Simulation summary

## (110) SrTiO3/SrHfO3 perovskite SL, 2:2 cation layers per repeat, no external stress
GGA-PBEsol results
remark: not checked against measurements
energy of formation from the perovskites, 0.5 SrTiO3 + 0.5 SrHfO3: 69.5 meV per formula unit